r2SCAN meta-GGA predicts that tetragonal Y2Ni3AuSn4 [P-4m2, tetragonal] has a number of electrons in occupied 5s states per Sn atom of 1.4, an occupied Sn 5s band center relative to the Fermi level of -8.08 eV, a number of electrons in occupied 5p states per Sn atom of 3.0 and an occupied Sn 5p band center relative to the Fermi level of -3.38 eV. r2SCAN meta-GGA predicts that orthorhombic AgGa6Al3 [Cmc21, orthorhombic] has a number of electrons in occupied 4d states per Ag atom of 9.7, an occupied Ag 4d band center relative to the Fermi level of -5.40 eV, a number of electrons in occupied 4s states per Ga atom of 1.2, an occupied Ga 4s band center relative to the Fermi level of -5.88 eV, a number of electrons in occupied 4p states per Ga atom of 2.0 and an occupied Ga 4p band center relative to the Fermi level of -3.81 eV. r2SCAN meta-GGA predicts that orthorhombic V2RuGa [Immm, orthorhombic] has a number of electrons in occupied 3d states per V atom of 3.9, an occupied V 3d band center relative to the Fermi level of -1.65 eV, a number of electrons in occupied 4d states per Ru atom of 7.4, an occupied Ru 4d band center relative to the Fermi level of -2.96 eV, a number of electrons in occupied 4s states per Ga atom of 1.1 and an occupied Ga 4s band center relative to the Fermi level of -7.58 eV. r2SCAN+rVV10 predicts that C6H3Br3O2 [P212121] has a number of electrons in occupied 4p states per Br atom of 5.0 and a DOS-weighted average of E − E_VBM over occupied Br 4p states of -2.89 eV.